Calculated properties

CaBaS2 in P63/mmc, Na at the Ca position (Na_Ca), 1-in-8 replacement by DFT-r2SCAN → substitution energy 4.0 eV
scheelite-type zirconium(IV) silicate, B at the Si position (B_Si), 1-in-10 replacement by r²SCAN+D3(BJ) (remark: doubtful: it includes the strain energy of another functional's geometry) → substitution energy 4.7 eV
Hg5CdS2Te4 in P3m1, Sb at the Te position (Sb_Te) (site 3 of 4), 1-in-12 replacement by vdW-DF2 → substitution energy 0.8 eV
Al5Ta4 in I4/mmm, Zn at the Al position (Zn_Al) (next to 8 Al and 4 Ta), 1-in-15 replacement by DFT-PBEsol → substitution energy 0.1 eV